compound & symmetry & method & Reuss lower bound on the bulk modulus at T = 300 K from GGA-PBEsol [GPa] \\
\hline
LiPdH & P4/mmm, no. 123 & PBEsol, Reuss's bound at 300 K & 69 \\